tetragonal CdGeMg (space group I-4m2) was studied in SevenNet-0 (machine-learned potential) (remark: doubtful: it relaxed to a cell whose proportions differ from the given one's by over 8%; without LO-TO splitting), where its highest zone-center phonon frequency equals 249 cm⁻¹.